Simulation summary

With r²SCAN with spin-orbit coupling, we obtain for Li$_{2}$ZnGeSe$_{4}$ in I$\bar{4}$ a CB-edge spin splitting Δ$_{c}$ from r2SCAN of 2 meV, a r²SCAN conduction-band-edge Rashba constant of 0.10 eV Å, a proportion of conduction band edge spin polarization along one axis, r2SCAN meta-GGA of 91 %, an overall uniaxial spin fraction at the conduction band minimum in r²SCAN of 49 % and a valley splitting at the valence band maximum (r2SCAN) of 0.000 meV. Calculations on Ca3YSb3 in C2 with r²SCAN with spin-orbit coupling yield a CB-edge spin splitting Δ$_{c}$ from r2SCAN of 6 meV and a valley splitting at the valence band maximum (r2SCAN) of 0.000 meV. With r²SCAN with spin-orbit coupling, we obtain for Lu$_{3}$YTeSe$_{5}$ in P1 a CB-edge spin splitting Δ$_{c}$ from r2SCAN of 0.000 meV, a r²SCAN conduction-band-edge Rashba constant of 0.02 eV Å and a valley splitting at the valence band maximum (r2SCAN) of 0.000 meV. With r²SCAN with spin-orbit coupling, we obtain for LaLuO$_{3}$ in R3c a CB-edge spin splitting Δ$_{c}$ from r2SCAN of 0.000 meV, a r²SCAN conduction-band-edge Rashba constant of 0.04 eV Å and a valley splitting at the valence band maximum (r2SCAN) of 0.000 meV. Calculations on kesterite-type Cu$_{2}$ZnSiTe$_{4}$ with r²SCAN with spin-orbit coupling yield a CB-edge spin splitting Δ$_{c}$ from r2SCAN of 3 meV, a r²SCAN conduction-band-edge Rashba constant of 0.26 eV Å, a proportion of conduction band edge spin polarization along one axis, r2SCAN meta-GGA of 68 %, an overall uniaxial spin fraction at the conduction band minimum in r²SCAN of 35 % and a valley splitting at the valence band maximum (r2SCAN) of 0.000 meV.